Q: What does r²SCAN give for Ba₃Pt₂Si₃Zn (P6̄2m)?
A: The density is 6.73 g/cm³, the energy above competing phases is 146 meV/atom, the cohesive energy is 4.39 eV/atom and the states at Fermi level is 0.99 per eV per atom.

Task: estimate the r²SCAN result for In₇Pd₂₂V₃ (Fmmm).
Answer: magnetisation 0.00 T and size of the spin polarisation at Fermi level 0.00 %

Q: What does r²SCAN give for a Co₅Ge(312) slab (Cmme)?
A: The work function is 4.73 eV.

Q: What does r²SCAN give for Ti9Nb9Zn17Ga37 (Immm)?
A: The energy of formation is -0.33 eV/atom.

Q: What does r²SCAN give for SrCaY2Co2Ru2Si4 (P2221)?
A: The shear modulus is 37 GPa and the Young's modulus is 85 GPa.

Q: What does r²SCAN+rVV10 give for Pb2Sc8N7 (P63/mmc)?
A: The density is 6.06 g/cm³, the energy above competing phases is 96 meV/atom, the cohesive energy is 6.15 eV/atom and the states at Fermi level is 0.29 per eV per atom.

Q: What does r²SCAN give for LaRu₄Si₄Y (P4/nmm)?
A: The bulk modulus is 139 GPa.

Task: estimate the r²SCAN+rVV10 result for a Bi₂O₁₃Ti₅(103) slab (P1̄).
Answer: surface energy 1.15 J/m2

Q: What does r²SCAN give for a He interstitial defect (Heᵢ) in BaN₂Ti (P3₁21)?
A: The binding energy of one added He atom is -0.51 eV, the volume that one added He atom takes up is 2.6 Å³ and the change of the cell's net moment with one He atom added is 0.00 μB.

Task: estimate the r²SCAN result for Al₂Ru₃Si₂ (I4/mmm).
Answer: bulk modulus 220 GPa

Q: What does r²SCAN+rVV10 give for BaPt (P6₃/mmc)?
A: The energy of formation is -0.85 eV/atom.

Q: What does r²SCAN give for a Ca₂O₃Sc(112) slab (Immm)?
A: The surface energy is 0.84 J/m2.

Task: estimate the r²SCAN+D4 result for AsSb₂Se₂ (C2/m).
Answer: density 5.90 g/cm³ and energy above competing phases -3 meV/atom

Q: What does r²SCAN+rVV10 give for ordered Sn₀.₂Ge₀.₈ (I4₁/a)?
A: The density is 5.48 g/cm³, the energy above competing phases is 24 meV/atom and the cohesive energy is 3.92 eV/atom.

Task: estimate the r²SCAN result for yttrium aluminium monoclinic (YAM).
Answer: energy of formation -3.70 eV/atom

Q: What does r²SCAN+rVV10 give for Ta21Se5S4 (P4)?
A: The energy of formation is -0.49 eV/atom.

Task: estimate the r²SCAN result for H₃La₂N₃ (Pnma).
Answer: energy of formation -1.00 eV/atom

Q: What does the study of a defect (r²SCAN, against HSE06's band edges) give for a Ru interstitial defect (Ruᵢ) in cubic lutetium pyrogermanate?
A: The defect's formation energy in mid-gap, under the growth that favours it is 5.68 eV and the mid-gap cost of interstitial Ru from its element is 5.68 eV.

Task: estimate the r²SCAN result for a dilute O solute in Sc17Ti4Ta4C21 (P-1).
Answer: heat of solution of O on C's site -7.77 eV, heat of solution of O on C's site at saturation -0.93 eV and change of volume by one atom of O on C's site -6.3 Å³

Q: What does r²SCAN give for C₃V₂W (Immm)?
A: The density is 9.43 g/cm³, the energy above competing phases is 161 meV/atom, the cohesive energy is 6.99 eV/atom and the states at Fermi level is 0.54 per eV per atom.

Task: estimate the HSE result for ScTaO4 (C2/m).
Answer: calculated band gap 5.26 eV

Q: What does r²SCAN give for the (001) surface of Pb4LaTe5 (I4/mmm)?
A: The surface energy is 0.20 J/m2.

Q: What does r²SCAN give for CaSe₂O₅ (calcium diselenite) (C2/c)?
A: The net moment is 0.00 μB/atom.

Task: estimate the r²SCAN result for an As₁₁Ga₂₃P₁₂Sn₂(011̄3) slab (P3m1).
Answer: surface energy 0.85 J/m2

Q: What does r²SCAN+rVV10 give for Ta₃U (Fm3̄m)?
A: The volume is 18.7 Å³/atom.

Task: estimate the G0W0 with the Bethe-Salpeter equation (from r²SCAN) result for Sn3Si2O(PO4)6 (R-3).
Answer: calculated optical gap by G0W0 and the Bethe-Salpeter equation 6.81 eV, energy of the lowest direct exciton by G0W0 and the Bethe-Salpeter equation 6.81 eV and calculated binding energy of the exciton that the optical gap counts 1.15 eV

Q: What does r²SCAN give for a dilute O solute in Sc3ZrC2 (R-3m)?
A: The heat of solution of O on C's site is -6.94 eV, the heat of solution of O on C's site at saturation is -0.10 eV and the change of volume by one atom of O on C's site is -5.8 Å³.

Task: estimate the r²SCAN result for a H interstitial defect (Hᵢ) in Al₁₃Hf₂Ti₅ (P4/mmm).
Answer: binding energy of one added H atom 0.86 eV, volume that one added H atom takes up 0.0 Å³ and change of the cell's net moment with one H atom added 0.03 μB

Task: estimate the r²SCAN result for AlCo₂Nb (Cmcm).
Answer: energy of the cheapest swap of two unlike atoms 0.25 eV

Q: What does r²SCAN give for AgCu₂Hf₃ (P4/nmm)?
A: The energy of formation is -0.07 eV/atom.

Q: What does r²SCAN give for tetragonal molybdenum disilicide?
A: The shear modulus is 196 GPa and the Young's modulus is 454 GPa.
Measurements on MoSi2 (I4/mmm) find a shear modulus of 191 GPa and a Young's modulus of 407 GPa (ceramic, sintered).

Q: What does HSE give for As₃Ba₆O₁₆Sb (R3m)?
A: The calculated band gap is 5.42 eV.